Simulation summary

Compound, Space group, Case, Functional, Remark, Result
CdGe2, #166, in the unit cell of MgGe2, DFT (r2SCAN), -, mean density of states in a window of roughly ±0.2 eV centred on EF 0.273 states/eV per atom; average electron speed at the Fermi level 10.58 10⁵ m/s; isotropic shear modulus μ (Hill approximation) 24.53 GPa; E_Hill 66.78 GPa; elastic stiffness c11 120.0 GPa; elastic stiffness c12 48.67 GPa
Pd3Pt3Al8, P2/m, -, DFT (r2SCAN), -, mean radius of the first coordination shell around the aluminum site 2.619 angstrom
C16H4F6P2Se2, P-1, -, HSE06+D3(BJ), -, formation enthalpy -0.25 eV per atom
Co2Pt2Ni, #44, -, DFT (PBEsol), -, calculated Eg 0.00 eV
K2InH5, P4/mmm, -, vdW-DF-cx, without LO-TO splitting, highest phonon wavenumber at q = 0 (without LO–TO splitting) 1388 cm-1
lacunar spinel V4GaS8, #216, "biaxially strained by +1.5% in the (001) plane, cell otherwise fixed", PET-OMAD-S (machine-learned potential), -, ΔE vs. the undeformed cell 4.055 meV/atom; ⟨σ∥⟩ (tension positive) 2.542 GPa
LiAsO2, P4/nmm, -, HSE06+BSE, -, median optical transition energy 3.519 eV
C14H12Cl6Si2, P-1, +0.5% biaxial strain in the (001) plane, DFT (LDA), -, calculated Eg 4.09 eV
BaLaZnNbO6, P1, -, DFT (PBEsol), -, cell length a 5.665 angstrom; lattice parameter b 5.666 angstrom; length of lattice vector c 5.686 angstrom; crystallographic density Dx 6.756 g/cc; average nearest-neighbour interatomic distance 2.099 angstrom; shortest bond length from Ba to its first coordination sphere 2.613 angstrom
La2Mo2C3, #12, "(100) biaxial strain, ε = +3%", SevenNet-0 (machine-learned potential), -, ΔE vs. the undeformed cell 8.609 meV/atom; ⟨σ∥⟩ (tension positive) 2.365 GPa
ordered MgSb0.5P1.5, #36, -, DFT (PBEsol), -, directionally averaged hole effective mass (harmonic mean) 0.306 m_e; isotropic shear modulus μ (Hill approximation) 20.02 GPa; E_Hill 53.65 GPa; Poisson's ratio (Voigt–Reuss–Hill average) 0.340; aggregate compressional wave velocity VP 5.300 km s⁻¹
C8H6I2N2, #29, -, DD-r2SCANH, -, calculated Eg 4.47 eV
Cd3Zn4S3Te4, #160, -, PET-OMat-S (machine-learned potential), -, lowest optical phonon frequency at Γ (imaginary shown as negative) 19.44 cm-1
Sr2Ag3GaSn4, #115, -, PET-MAD-S 1.6 (machine-learned potential), -, volume 25.5 A^3/atom
Ti8Rh, #139, -, DFT (PBEsol), -, formation enthalpy -0.15 eV per atom
AsNO, #24, -, r2SCAN+D3(BJ), -, me* 0.50 m_e
SnSi2O6, #21, "(001) biaxial strain, ε = -2.4%", DFT (r2SCAN), -, calculated Eg (direct) 3.897 eV
Sc2NiGaO6, #146, in the unit cell of Sc2NiAlO6, DFT (PBEsol), -, total magnetic moment per atom 0.10 μB/atom
NaRuO3, #14, -, r2SCAN0, doubtful, calculated Eg (direct) 1.157 eV
Sr3SiO, #221, in the unit cell of Ca3SiO, DFT (LDA), -, mean density of states in a window of roughly ±0.2 eV centred on EF 0.047 states/eV per atom
CrMn2, #227, -, vdW-DF3-opt1, -, mean density of states in a window of roughly ±0.2 eV centred on EF 1.413 states/eV per atom
In3Ga3AsP5, #6, -, DFT (r2SCAN), doubtful, me* 0.13 m_e
RuCo2IrRh2Al6, #25, "Pmm2 chemical order, 17% hetero-pairs", DFT (PBEsol), -, volume 12.6 A^3/atom
Ge4H6Cl10Si4, #2, -, HSE06+D3, -, calculated Eg 4.99 eV